r2SCAN+rVV10 predicts that Cu2ZnAs2 (C2) has a formation enthalpy of -0.07 eV per atom.

r2SCAN+rVV10 gives CrSiTeO$_7$ (P1) a formation enthalpy of -1.94 eV per atom.

DFT-r2SCAN predicts that TiMo$_2$N$_4$ (Pnnm) has a formation enthalpy of -1.04 eV per atom.

DFT-r2SCAN gives LiHoGe (P$\bar{6}$2m) a formation enthalpy of -0.82 eV per atom.

r2SCAN+rVV10 gives MoF$_6$·H$_2$O (Cm) a formation enthalpy of -2.21 eV per atom.

DFT-r2SCAN predicts that CaNiSnN$_2$ (P2$_1$/m) has a formation enthalpy of -0.42 eV per atom.

DFT-r2SCAN gives hexagonal rhenium diboride a formation enthalpy of -0.46 eV per atom.

DFT-r2SCAN predicts that Zn$_3$InN$_3$ (I4/mmm) has a formation enthalpy of 0.19 eV per atom.

DFT-r2SCAN gives Fe$_2$AlSn (P6mm) a formation enthalpy of -0.04 eV per atom.

r2SCAN+U gives Cu$_3$FeGaRh$_3$O$_9$ (P3m1) a formation enthalpy of -1.16 eV per atom.

DFT-r2SCAN predicts that Na$_{15}$CaIn$_4$O$_9$F$_{11}$ (R3m) has a formation enthalpy of -2.51 eV per atom.

DFT-r2SCAN gives MnZr$_3$N$_5$ (P2$_1$/m) a formation enthalpy of -1.48 eV per atom.

DFT-r2SCAN predicts that YNiRuIrPdZn (P2$_1$/c) has a formation enthalpy of -0.46 eV per atom.

HSE06+D3 predicts that AuRuF7 (P21/c) has a formation enthalpy of -1.44 eV per atom.

r2SCAN+rVV10 predicts that Y3O4 (P21/c) has a formation enthalpy of -3.68 eV per atom.

r2SCAN+rVV10 gives BiGeS$_4$ (P$\bar{1}$) a formation enthalpy of -0.32 eV per atom.

r2SCAN+rVV10 predicts that CoCu$_2$GeAs$_3$ (C2/m) has a formation enthalpy of -0.07 eV per atom.

r2SCAN+rVV10 predicts that Sn$_2$SbO$_6$ (P3) has a formation enthalpy of -1.71 eV per atom.

DFT-r2SCAN predicts that Y$_2$ScNi$_3$Si$_3$ (P$\bar{6}$m2) has a formation enthalpy of -0.83 eV per atom.

r2SCAN+rVV10 gives LaF (P321) a formation enthalpy of -3.00 eV per atom.

DFT-r2SCAN gives Hf$_2$Ti$_2$Pd (I4/mmm) (ISPIN = 1) a formation enthalpy of -0.26 eV per atom.

DFT-r2SCAN predicts that Sr$_3$LaWN$_5$ (P$\bar{1}$) has a formation enthalpy of -1.18 eV per atom.

DFT-r2SCAN predicts that MnCo$_2$Ga$_4$ (R$\bar{3}$m) has a formation enthalpy of -0.23 eV per atom.

DFT-r2SCAN gives YRhWO$_6$ (P2$_1$/c) a formation enthalpy of -2.43 eV per atom.